Simulation summary

DFT-HSE06 predicts that the (010) surface of Cd2ZnS3 (space group Pmn21) (12.1 Å film) has a CBM depth below vacuum of 3.9 eV.
DFT-HSE06 predicts that a (11-20)-oriented surface of rhombohedral MgY2CoO6 (space group R-3) (8.1 Å thick film) has a CBM depth below vacuum of 4.7 eV.
DFT (LDA) gives a (10-10)-oriented surface of rhombohedral CsIBr2 (cesium dibromoiodide) (space group R-3m) (3.7 Å thick film) (remark: doubtful: a label or description may not fit the structure that was computed) a CBM depth below vacuum of 4.0 eV.
DFT-r2SCAN gives a (11-20)-oriented surface of trigonal Cs2SiH6 (space group P-3m1) (11.5 Å thick film) a CBM depth below vacuum of 1.4 eV.
DFT-r2SCAN gives a (001) film of NaP (about 10 Å thick, with K for the outermost Na) a CBM depth below vacuum of 0.6 eV.
DFT-HSE06 gives a (100)-oriented surface of monoclinic In5GaSb6 (space group C2) (6.8 Å thick film) a CBM depth below vacuum of 4.1 eV.
DFT (LDA) gives a (100)-oriented surface of tetragonal MgCd4Se5 (space group I-4) (14.4 Å thick film) a CBM depth below vacuum of 5.2 eV.
DFT (LDA) predicts that the (100) surface of BaMg2As2 (space group I4/mmm) (17.2 Å film) has a CBM depth below vacuum of 3.6 eV.
r2SCAN+rVV10 gives a (001)-oriented surface of monoclinic NiSiO3 (nickel metasilicate) (space group C2/c) (7.3 Å thick film) (remark: doubtful: the cells may differ in a second way, such as a distortion that only some of them made, so their differences needn't come from the stated change) a CBM depth below vacuum of 5.0 eV.
HISS gives a 2D form of monoclinic Mo5S7SeTe2 (space group Cm) (thickness 1 layer) (remark: doubtful) a CBM depth below vacuum of 4.1 eV.
HSEsol gives a 2D form of InSe2 a CBM depth below vacuum of 4.8 eV.
DFT-PBEsol gives a (110)-oriented surface of tetragonal CdF2 (cadmium(II) fluoride) (space group P42/mnm) (10.8 Å thick film) a CBM depth below vacuum of 5.5 eV. As measured, CdF2 (fluorite, Fm-3m) has an electron affinity of 4 eV (single crystal, photoemission yield).
DFT-PBEsol gives a (100)-oriented surface of tetragonal Cs2PbCl2Br2 (space group I4/mmm) (5.6 Å thick film) a CBM depth below vacuum of 2.1 eV.
DFT-r2SCAN gives a (010)-oriented surface of orthorhombic Pb3S2Se (space group Immm) (12.0 Å thick film) a CBM depth below vacuum of 3.0 eV.
DFT-PBEsol gives a 2D form of rhombohedral GeP (germanium phosphide) (space group R3m) (layer count 2) (remark: doubtful) a CBM depth below vacuum of 4.6 eV.
optPBE-vdW gives a (100)-oriented surface of tetragonal Li2PbGeSe4 (space group I-42m) (6.8 Å thick film) a CBM depth below vacuum of 4.4 eV.
DFT-r2SCAN gives a (110)-oriented surface of orthorhombic InCu3O2 (space group Cmce) (11.4 Å thick film) a CBM depth below vacuum of 4.0 eV.
DFT-r2SCAN gives the (010) surface of Ga2SSe2 (space group Cm) (7.5 Å film) a CBM depth below vacuum of 3.8 eV.
HSE12 predicts that a (100) film of Rb2NaMnF6 (about 12 Å thick) has a CBM depth below vacuum of 3.3 eV.
HSE06+D3 gives a 2D form of monoclinic Sb2STe2 (space group P2/m) (layer count 3) a CBM depth below vacuum of 4.6 eV.
HSE06+D3(BJ) predicts that a 2D form of orthorhombic AgC4N3 (silver tricyanomethanide) (space group Ima2) (thickness 1 layer) has a CBM depth below vacuum of 1.8 eV.
HSEsol predicts that a (001)-oriented surface of orthorhombic ScSbTe (space group Pnma) (14.5 Å thick film) (remark: doubtful: this k-mesh is coarse for a metal) has a CBM depth below vacuum of 4.3 eV.
DFT-r2SCAN predicts that a 2D form of WMoSe2Te2 has a CBM depth below vacuum of 3.9 eV.
DFT-HSE06 gives the (110) surface of TiSnS2Se2 (space group Imm2) (10.2 Å film) (remark: doubtful: this k-mesh is coarse for a metal) a CBM depth below vacuum of 5.2 eV.